Calculated properties

Os2Al3 (space group I4/mmm, #139), no deviation from stoichiometry by r2SCAN + transition-state theory with r2SCAN vibrations (remark: this method missed its lab check on diffusion in compounds; uses lower magnetic states in which it wasn't relaxed; a lower path may exist) -> activation energy for net-transport (non-tracer) diffusion of Al along the c axis at 300 °C 4.74 eV, log10 of the mass-transport (non-tracer) diffusion coefficient of Al along the c axis in cm²/s at 100 °C -64.1, log10 of the mass-transport (non-tracer) diffusion coefficient of Al along the c axis in cm²/s at 300 °C -41.8, log10 of the mass-transport (non-tracer) diffusion coefficient of Al along the c axis in cm²/s at 400 °C -35.6, Arrhenius pre-exponential term for net Al transport diffusivity along [001], not tracer diffusivity 0.7 cm²/s, activation volume ΔV* of the net-transport diffusion coefficient of Al along c (not the tracer coefficient) 1.11 atomic volumes
SrPdSn3 (space group I4mm), r2SCAN structure by r2SCAN+SOC + Boltzmann transport with a constant mean free path (remark: not checked against measurements) -> transverse ordinary magnetoresistance Δρ/ρ_0 (three-axis mean, B × mean free path = 100 T·nm) 2.3 %, transverse ordinary magnetoresistance Δρ/ρ_0 (three-axis mean, B × mean free path = 1000 T·nm) 56 %, orbital LMR at B × MFP = 100 T nm (mean of three axes) 1.3 %, orbital LMR at B × MFP = 1000 T nm (mean of three axes) 22 %